Calculated properties

* Pb$_{3}$BeS$_{4}$ in C2/m: DFT (r2SCAN) effective mass of electrons 0.27 m_0
* CsFrBr$_{2}$Cl$_{2}$ in P-1: DFT (PBEsol) atomic volume 41.0 Å3/atom